Calculated properties

GaPd6Mg in Cmmm
functional: DFT-r2SCAN
bulk modulus: 155 GPa

Mo6LuS8 in R-3
functional: DFT-r2SCAN
bulk modulus: 98 GPa

CuPdAsO in P4/nmm
functional: DFT-r2SCAN
bulk modulus: 78 GPa

Y2MgZn16 in R3m
functional: DFT-r2SCAN
bulk modulus: 91 GPa

In2CoGeO6 in R3
functional: r²SCAN+U
bulk modulus: 172 GPa

V2NbC in Cmcm
functional: DFT-r2SCAN
bulk modulus: 256 GPa

Y4CPSe2 in P2/m
functional: DFT-r2SCAN
bulk modulus: 93 GPa

MgGa2Se4 in R-3m
functional: r²SCAN+rVV10
bulk modulus: 37 GPa

Ba2AgGa in P21/m
functional: DFT-r2SCAN
bulk modulus: 25 GPa

Zn8ZrHf3 in P3m1
functional: DFT-r2SCAN
bulk modulus: 120 GPa

FeCaSrBaO6 in F-43m
functional: r²SCAN+U
bulk modulus: 120 GPa

Dy5Sb3 in P63/mcm
functional: r²SCAN+rVV10
bulk modulus: 76 GPa

IrZr3C in Cmcm
functional: DFT-r2SCAN
bulk modulus: 168 GPa

Zr2ScBa3O9 in P-3m1
functional: DFT-r2SCAN
bulk modulus: 148 GPa

RuLaGe3 in I4mm
functional: DFT-r2SCAN
bulk modulus: 105 GPa

PtMg3 in P63/mmc
functional: DFT-r2SCAN
bulk modulus: 77 GPa

Fe3Mn in P63/mmc
functional: DFT-r2SCAN
bulk modulus: 141 GPa

SnGaPd2Ba in P4/nmm
functional: DFT-r2SCAN
bulk modulus: 76 GPa

Lu2O2S in P-3m1
functional: DFT-r2SCAN
bulk modulus: 137 GPa

VNb3Ba4O12 in Im-3m
functional: r²SCAN+U
bulk modulus: 159 GPa

Mg2Al3VS8 in R-3m
functional: DFT-r2SCAN
bulk modulus: 87 GPa

Cs2NaCoH6 in P-3m1
functional: DFT-r2SCAN
bulk modulus: 13 GPa

GeVS2 in P63/mmc
functional: DFT-r2SCAN
bulk modulus: 83 GPa

AuPtPdY in Pmmm
functional: DFT-r2SCAN
bulk modulus: 151 GPa